DFT results

r²SCAN on HSE06 geometries predicts that Be on Ga's site next to Mn on Ga's site in wurtzite GaN (space group P63mc) (charge +1, spin 1, about Cs symmetry, nucleus: Ga with 4 N at 1.92 to 2.04 Å, 3.19 Å from the atom with the most spin, mean of 2 alike) has an e²qQ/h for ⁶⁹Ga of 27.0 MHz and a spin-up minus spin-down electron count in the atom's Voronoi cell of 0.010 electrons.
PBEsol on HSE06 geometries predicts that the S–Li complex (S_{O}–Li_{Ga}) in β-gallium oxide (charge +1, spin 1/2, on the Ga site with 4 O at a mean 1.84 Å and the O site with 3 Ga at a mean 1.91 Å, about C1 symmetry, nucleus: Ga with 4 O at 1.81 to 1.94 Å, 2.94 Å from the atom with the most spin) (remark: this charge is never the stable one) has an e²qQ/h for ⁶⁹Ga of 44.7 MHz and a spin-up minus spin-down electron count in the atom's Voronoi cell of 0.004 electrons.